DFT results

At the r²SCAN+rVV10 level, InP(110) (initially clean) + 2.0 HF(ads) per nm² (lateral cell area of 1.47 nm²) (remark: a rebuilt layer, which a real surface needn't reach; from a provisional projection) shows a mean H-P ICOHP for added H bonded to 1 P of -6.49 eV and an average covalent bond order ICOBI between H and P for newly added H bonded to 1 P of 0.97.